## gaseous AlC4H12N in the saturated vapor over solid Al2(NEt2)2H4, crystal of discrete molecules packed in P21/c, 2 f.u. in the primitive cell
r²SCAN-D4//rev-vdW-DF2 results
remark: the same calculation in rev-vdW-DF2 missed its lab check on differences between like compounds; melting and decomposition are ignored; this method overstates metal-organics' vapor pressures, on average over tenfold; a very soft mode may overstate the entropy and pressure
vapor mole fraction yi at P_sat = 1 Torr: 6.8e-14

## R-type WS2/MoS2 heterobilayer (WS2 on top) with AbA CaC stacking, stacking notation starts at the bottom, capitals mark anions, common in-plane lattice imposed on the layers
r²SCAN+rVV10 results
remark: not checked against measurements
total energy referenced to the AbA BcB-stacked structure: -0.90 meV per unit cell
interlayer separation measured between the facing planes of atoms: 3.120 angstrom
Δφ (electrostatic potential in vacuum, above minus below): 85.4 mV
frequency of the shearing vibration between rigid layers: 19.1 cm^-1
out-of-plane rigid-layer mode frequency: 32.7 cm^-1
2D electron density lost by the bottom layer to the top layer: -2.62 ×10¹² cm⁻²

## diffusion of the Si self-interstitial along the (011) twin boundary in MnP-type NiSi
r2SCAN results
remark: not checked against measurements; the defect's lowest form includes an antisite, and might come apart
defect formation energy at the boundary minus that of the same defect in bulk NiSi: -0.52 eV

## SiHF2 adsorbed on Ru(0001)
optB88-vdW//rev-vdW-DF2 results
remark: the same calculation in rev-vdW-DF2 missed its lab check
E_form (ref. HF(g), SiH4(g), H2(g)): -4.40 eV

## alpha-Ga2O3 (space group R-3c), silicon at an interstitial site (Si_i), chemical potentials referenced to the elemental phases
HSE06 results
remark: a lower state may be missing; not checked against measurements
defect formation energy with EF halfway between the VBM and CBM: -2.56 eV
favored charge state for the Fermi level at the gap center: 4 e
E_form at the VBM (q = +4): -11.84 eV

## cubic RhAl (space group Pm-3m), unsupported 0.74-nm-thick nanosheet with (100) faces, made, 5-layer slab, Al-terminated on both sides
r2SCAN results
remark: magnetic here, unlike the bulk, perhaps spuriously; functionals differ widely on its moments
max. site magnetic moment: 0.11 μB
minimum local magnetic moment (negative if antiparallel to the largest): -0.11 μB
Σμ_i over all atoms in the 5-atom cell: 0.00 μB

## In-Ga-Zn oxide (amorphous, 1:2:1 metal atomic ratio), O atom (bonded to 2 In and 1 Zn; 3.61 Å from the defect) at interstitial H (charge -1; as H on metal; nearest metals In at 1.8 Å, Ga at 2.2 Å, Ga at 2.7 Å, Zn at 3.1 Å and In at 3.1 Å)
LAK on r²SCAN geometries results
remark: such values missed their lab check; a learned potential made the glass; usually not the lowest form at this charge
¹⁷O NMR quadrupolar coupling parameter C_Q: 5.22 MHz

## dissociative electron ionisation of an isolated BF(OH2) molecule into B(OH2)⁺, atomic fluorine and 2 outgoing electrons
ωB97M-V//ωB97X-D3(BJ) results
remark: not checked against measurements; the neutral has a lower form
thermochemical threshold at 0 K: 13.80 eV